First-principles data

BiCuTeO6 (Pc) | r2SCAN | fractional change in magnetic moment per fractional change in volume 1.45 | bulk modulus under hydrostatic loading 137 GPa
Ca2IrO4 (Cmmm) | r2SCAN | fractional change in magnetic moment per fractional change in volume 0.07 | bulk modulus under hydrostatic loading 106 GPa
SrCu4F12 (No. 204) | r2SCAN | fractional change in magnetic moment per fractional change in volume -0.56 | bulk modulus under hydrostatic loading 42.2 GPa
TiV4Fe5 (No. 123) | r2SCAN | fractional change in magnetic moment per fractional change in volume 2.53 | bulk modulus under hydrostatic loading 113 GPa